Calculated properties

hydroxylated monoclinic HfO$_{2}$ (-111) slab, 2.3 terminal OH and 2.3 bridging OH per nm², 4.6 OH per nm² replaced by Br, 1.31 nm² slab cell | r²SCAN+rVV10 (remark: from a provisional projection) | mean ICOHP per Br–Hf bond, added Br with 2 Hf neighbours -2.86 eV | mean BO(Br–Hf) by ICOBI, added Br bonded to 2 Hf 0.49